DFT results

elementary step CH$_3$C(C)CHC(CH$_3$)CH$_2$O* + O* → CH$_3$C(C)CHC(CH$_3$)CHO* + OH* on Ru(0001); optB88-vdW//rev-vdW-DF2 (remark: not checked against measurements); reaction energy (each species adsorbed separately): 0.42 eV
underdense amorphous InGaZnO$_4$ of density 4.75 g/cm³, O atom (bonded to 2 In and 1 Ga at 1.80 to 2.13 Å), non-defective cell, melt-quench realization 1; r²SCAN (remark: such values missed their lab check; a learned potential made the glass); quadrupole coupling C_Q of ¹⁷O: 4.13 MHz; field-gradient asymmetry η: 0.69
O$_2$ adsorbed on Rh(111) already carrying 6.0 O adatoms per square nanometre, A = 1.01 nm²; r2SCAN+rVV10//rev-vdW-DF2 (remark: the same calculation in rev-vdW-DF2 missed its lab check on clean surfaces; an adsorbed state may be short-lived; the slab's lower magnetic state isn't used); change in adsorption energy from the clean surface (positive if weaker): 0.32 eV
gas-phase reaction CoCp(CO) + Si(CH3)(OSiH3)3 → Co(Si(OSiH3)3)(CH3)Cp(CO), second reactant: a molecular model of a methyl; surface modeled: a low-k organosilicate; ωB97M-V//ωB97X-D3(BJ) (remark: another of the model's groups binds in the highest saddle, which may lie too low); Eckart tunneling factor at the highest transition state (100 °C, singlet path): 1; Eckart tunneling factor at the highest transition state (200 °C, singlet path): 1; Eckart tunneling factor at the highest transition state (300 °C, singlet path): 1; Eckart tunneling factor at the highest transition state (400 °C, singlet path): 1